perovskite cell of 8 CaTiO<sub>3</sub> units with 1 of its titanium atoms replaced by carbon, stress-free, space group P1, pseudocubic axes a ≤ b ≤ c, single domain at 0 K and fixed strain by r2SCAN+rVV10 with PBEsol's Born charges and ε∞ (remark: this method missed its lab check; seems to include a switch that may be irreversible; the cell is polar, so this may be a frozen ferroelectric's response; r2SCAN+rVV10 overestimates undoped CaTiO3's permittivity) → c-axis relative permittivity between −1 and +1 MV/cm 100, field-induced polarization at 1 MV/cm along c (stiffer field polarity) 6.07 μC cm⁻², stored energy per unit volume at 1 MV/cm applied along c in the stiffer sense 2.80 J/cm³, field-induced polarisation along c at 1 MV/cm, softer sense 11.53 μC cm⁻², volumetric energy density stored on charging to 1 MV/cm along c with the softer bias polarity 5.21 J/cm³